Zn2FeNpO6 in P-1 by HSE06 hybrid DFT -> calculated least direct gap 3.23 eV
Fr4CoO4 in C2/m by HSE06 hybrid DFT -> calculated least direct gap 2.52 eV, calculated band gap with spin-orbit coupling 2.46 eV
Rb5Co2O4 in P-1 by HSE06 hybrid DFT -> calculated least direct gap 2.64 eV
C10H14N2O2S in P-1 by HSE06 hybrid DFT -> calculated least direct gap 4.78 eV, calculated band gap with spin-orbit coupling 4.77 eV